First-principles data

Formula  Symmetry  System  Theory  Remark  Result
Ru vacancy on the (10-11) surface of hcp Ru  -  ideal cut, lowest-energy termination  DFT-PBEsol  the same calculation in r2SCAN missed its lab check on pure metals' adatoms  activation energy for migration along [010] 1.12 eV; Q (E_form + E_mig, diffusion ∥ [010]) 2.46 eV; E_m (⊥ [010]) 1.50 eV; E_f + E_m for diffusion perpendicular to [010] 2.84 eV
Sc1 Si1  Cmcm  Sc vacancy (VSc)  DFT-r2SCAN  this method missed its lab check on diffusion in compounds  migration barrier along the a axis 2.24 eV; E_a for diffusion ∥ a, including the formation energy, stoichiometric material at 300 °C 4.36 eV; E_m along b 2.87 eV; activation energy for diffusion along b (formation + migration), stoichiometric crystal at 300 °C 4.99 eV; E_m along c 2.24 eV; E_a of diffusion along [001], formation energy included, stoichiometric material at 300 °C 4.36 eV